Compound	Symmetry	System	Theory	Remark	Result
W2IrRh	I4/mmm	(100) surface, 9.7 Å film	r2SCAN	-	γ_surf 3.5 J m-2
Ti3Mo3Al2	R32	(10-10) face, slab thickness = 6.1 Å	r2SCAN	-	density of electronic states g(E) within roughly 0.2 eV on either side of the Fermi level 0.897 states/eV per atom
Y2Pd2Au	P4/mbm	(100) surface, 3.7 Å film	PBEsol	doubtful	density of electronic states g(E) within roughly 0.2 eV on either side of the Fermi level 1.061 states/eV per atom
Sc2Ni3Sn2	R3m	neutral vacancy on the Ni sublattice (VNi) (8-fold site), 28-atom supercell, referenced to the pure elements	r2SCAN	doubtful: a label or description may not fit the structure that was computed	E_form 0.9 eV
RbLiHgF6	P312	neutral Hg interstitial, 27-atom cell	HSE06	-	density of electronic states g(E) within roughly 0.4 eV on either side of the Fermi level 0.381 states/eV per atom
Ca6InO8	Fm-3m	-	PBEsol	-	density of electronic states g(E) within roughly 0.4 eV on either side of the Fermi level 0.675 states/eV per atom
β-NaFeO2-type ZnGeN2	-	(010) face, slab thickness = 16.0 Å	HSE06	-	ionisation energy 6.8 eV
SrCo2GeN	Cmcm	neutral vacancy on the Co sublattice (VCo), supercell size: 30 atoms	r2SCAN	doubtful	mean outward displacement of first-shell atoms from the defect site 0.283 Å; displacement d_max of the most displaced host atom 0.284 Å
VP2S6	R3	sheet, N = 2 layers	TASK	-	largest local spin magnetic moment μ_spin 1.645 μB
K3AuSn4	Pmmn	-	r2SCAN	-	length of lattice vector a 7.016 Å; lattice constant b 12.60 Å; lattice constant c 6.582 Å
MgIr8	-	(110) film, ~12 Å thick ({100} of the parent cubic lattice), outermost Ir replaced by Co	r2SCAN	-	density of electronic states g(E) within roughly 0.2 eV on either side of the Fermi level 0.809 states/eV per atom; near-EF spin polarization -21.14 %; largest local spin magnetic moment μ_spin 2.111 μB
TaWS2Se2	P3m1	neutral S antisite on the Se site (SSe) (next to 3 W), supercell size: 24 atoms	rev-vdW-DF2	-	density of electronic states g(E) within roughly 0.4 eV on either side of the Fermi level 0.366 states/eV per atom
delafossite LaCuO2	R-3m	As substituting for Cu, 1 in 8	v2-sregTM	-	total magnetization of the cell 2.001 μB
LaBiO4	-	(001) film, thickness t ≈ 10 Å (ordered-cell indices), Se substitution at the outermost O sites	HISS	-	ionisation energy 6.7 eV
α-NbPd3	-	Au dopant on a Pd site (AuPd) (site 1 of 2), site fraction 1/27	r2SCAN+D3(BJ)-ATM	-	ΔE_sub 0.4 eV
Mg2Cd3SSe4	R3m	(11-20) surface, 8.4 Å film	PET-MAD-S 1.6 (machine-learned potential)	-	γ_surf 0.4 J m-2
Al2Se5	C2/m	sheet, N = 2 layers	PET-OMAD-S+D3(BJ) (machine-learned potential)	-	cleaving energy 0.5 J m-2
In3As2Sb	P-3m1	neutral Cu interstitial defect (Cu(i)), supercell size: 24 atoms	HSE06	-	density of electronic states g(E) within roughly 0.4 eV on either side of the Fermi level 0.369 states/eV per atom
Fe4Pt	I4/m	Co dopant on a Pt site (CoPt), site fraction 1/5	r2SCAN	-	length of lattice vector a 6.544 Å; lattice constant c 2.908 Å; doped-site bond distance d_avg, averaged over the 14 nearest neighbours 2.678 Å; relative change in mean atomic volume -1.462 %
MgPb4Se5	C2/m	(100) face, slab thickness = 6.1 Å	r2SCAN+SOC	doubtful: it includes the strain energy of another functional's geometry	γ_surf 0.3 J m-2
BaAu2Sn	P63/mmc	In dopant on a Sn site (InSn), site fraction 1/8	BEEF-vdW	-	density of electronic states g(E) within roughly 0.4 eV on either side of the Fermi level 0.502 states/eV per atom
Sr2P	R-3m	(11-20) face, slab thickness = 8.9 Å	HISS	doubtful: it includes the strain energy of another functional's geometry	γ_surf 0.6 J m-2
ordered Al0.875In0.125P	P-3m1	-	HSE06	doubtful: it includes the strain energy of another functional's geometry	mixing energy relative to AlP and InP in the P63/mmc structure 33.68 meV per atom
Ti6N	P-31m	-	PET-OMat-S (machine-learned potential)	-	Voigt–Reuss–Hill shear modulus 66.20 GPa; E_VRH 168.6 GPa; elastic stiffness constant C11 207.6 GPa; elastic stiffness constant C12 82.81 GPa; elastic stiffness constant C13 77.29 GPa; elastic stiffness constant C33 228.5 GPa